First-principles data

At the r2SCAN level, NaAg(CN)2 in C2/c shows a vibrational frequency with the highest IR intensity of 2206 cm-1, an IR intensity of the most intense mode of 245 km/mol, an IR intensity summed over all modes of 653 km/mol and a wavenumber of the highest-lying longitudinal polar phonon of 2215 cm-1.

At the r2SCAN level, BaPtF6 in R-3 shows a wavenumber of the highest-lying longitudinal polar phonon of 613 cm-1.

According to r2SCAN and r2SCAN+rVV10, As2O3 in P2_1 has a static relative permittivity of 7.1. In experiments on As2O3 (senarmontite type, Fd-3m), the static permittivity is 3.3.

According to r2SCAN, MgGa2O4 in R3m (remark: signs depend on the cell's orientation) has an e15 component of the piezoelectric stress tensor of 0.14 C/m², an e22 component of the piezoelectric stress tensor of -0.30 C/m², an e31 component of the piezoelectric stress tensor of 0.06 C/m² and an e33 component of the piezoelectric stress tensor of -0.34 C/m².

According to r2SCAN and r2SCAN+rVV10, InSe3 in P1 has a high-frequency dielectric constant ε_∞ of 8.94, an ionic contribution to the dielectric constant of 4.78, a real part of the refractive index of 2.99, a refractive index anisotropy (Δn) of 0.386, a sub-bandgap reflectance of 0.249 and an optical polarizability of 19.6 Å³ per formula unit.

At the HSE06 with spin–orbit coupling level, mobile electrons in CaMgZnF6 in P-31c shows a thermoelectric power at 900 K and a carrier density of 1e+18 cm⁻³ of -561 μV K⁻¹, a thermoelectric power at 900 K and a carrier density of 1e+19 cm⁻³ of -365 μV K⁻¹ and a thermoelectric power at 900 K and a carrier density of 1e+20 cm⁻³ of -180 μV K⁻¹.

According to r2SCAN with spin–orbit coupling, p-type transport in Zr3Pd4Bi2Sb2 in I-42m (remark: The undoped crystal's own electrons and holes change the coefficient by 10 μV/K or more up to 10¹⁸ per cm³ at 600 K and up to 10¹⁹ at 900 K, and the second set's often at heavier doping and lower temperature too. Those values, of which some even have their sign reversed, hang on the gap, and on giving electrons and holes the same relaxation time. HSE06 gives these bands a gap of 0.58 eV) has a thermoelectric power at 600 K and a carrier density of 1e+18 cm⁻³ of 325 μV K⁻¹, a thermoelectric power at 600 K and a carrier density of 1e+19 cm⁻³ of 410 μV K⁻¹, a thermoelectric power at 600 K and a carrier density of 1e+20 cm⁻³ of 223 μV K⁻¹ and a thermoelectric power at 600 K and a carrier density of 1e+21 cm⁻³ of 84 μV K⁻¹.

At the HSE06 with spin–orbit coupling level, ordered In0.5Ga0.5N in I-42d shows an intrinsic Seebeck coefficient along the a axis at 900 K of -594 μV K⁻¹ and a Seebeck tensor component S_cc at 900 K without doping of -582 μV K⁻¹.